Within HSE06, an N vacancy near the interface of Si2N2O on Si(001) (4.3 Å into the amorphous Si2N2O from interface 1, at a site bonded to 3 Si) (remark: one site in one model; this method missed its lab check) is found to have an isotropic 29Si hyperfine splitting constant of the atom bearing the most spin density, in the 0 charge state of -694.0 MHz.
O on C's site with added H near the interface of nitrided SiO2 on the polar faces of 4H-SiC (6.8 Å into the 4H-SiC from interface 1 (4H-SiC Si face (0001), SiO2 nitrided)) was studied in HSE06 (remark: one site in one model; the passivant doesn't stay bonded at the defect; this method missed its lab check), where its isotropic 29Si hyperfine splitting constant of the atom bearing the most spin density, in the 0 charge state equals -424.0 MHz.
Within HSE06, O vacancy close to the Si(111)/SiO2 interface (site in the amorphous SiO2 film, 2.5 Å off interface 2, CN = 2 (Si)) (remark: one site in one model; the carrier is trapped on other atoms nearby; its rebonding leaves an atom further out short of a bond; the defect moves or rebonds away from this site; this method missed its lab check) is found to have an isotropic 29Si hyperfine splitting constant of the atom bearing the most spin density, in the +1 charge state of -292.4 MHz.
interstitial silicon near the interface of SiO2 on Si3N4 (2.3 Å into amorphous Si3N4 from interface 1, bonded to 2 N at charge +2 and to 1 N + 3 Si at charge -2) was studied in HSE06 (remark: one site in one model; its rebonding leaves an atom further out short of a bond; this method missed its lab check), where its isotropic 29Si hyperfine splitting constant of the atom bearing the most spin density, in the +1 charge state equals -403.5 MHz.
Within HSE06, interstitial Si near the interface of Si4O5N2 on Si(001) (0.3 Å into amorphous Si4O5N2 from interface 1, bonded to 1 N + 3 Si at charge +2 and to 1 O + 2 Si at charge -2) (remark: one site in one model; a charge may be bound only by the small cell; this method missed its lab check) is found to have an isotropic 29Si hyperfine splitting constant of the atom bearing the most spin density, in the -1 charge state of -480.2 MHz.
V_Si + 3 H near the HfSiO4/Si(001) interface (3.1 Å beneath the top (001) surface of Si in contact with HfSiO4, interface 1) was studied in HSE06 (remark: one site in one model; this method missed its lab check), where its isotropic 29Si hyperfine splitting constant of the atom bearing the most spin density, in the 0 charge state equals -283.3 MHz.
Within HSE06, N-vacancy defect near the interface of an amorphous Al2O3 film on amorphous Si3N4 (site in the amorphous Si3N4 film, 5.2 Å off interface 2, CN = 3 (Si)) (remark: one site in one model; this method missed its lab check) is found to have an isotropic 29Si hyperfine splitting constant of the atom bearing the most spin density, in the -2 charge state of -417.0 MHz.
Within HSE06, an O vacancy with added 2 H near the interface of SiO2 on relaxed Si0.25Ge0.75(001) (within non-crystalline SiO2, 0.0 Å from interface no. 1) (remark: one site in one model; the passivant doesn't stay bonded at the defect; this method missed its lab check) is found to have an isotropic 29Si hyperfine splitting constant of the atom bearing the most spin density, in the +1 charge state of -287.2 MHz.